compound & space group & method & computed band gap [eV] & lab value \\
\hline
BaSrTi2O6 & Fm-3m & r2SCAN & 2.19 & Ba0.5Sr0.5TiO3 (alloy, Pm-3m): optical gap = 3.2 eV (film, spin-coated at 8000 rpm on Si, annealed at 850 C, Tauc plot from reflectance) \\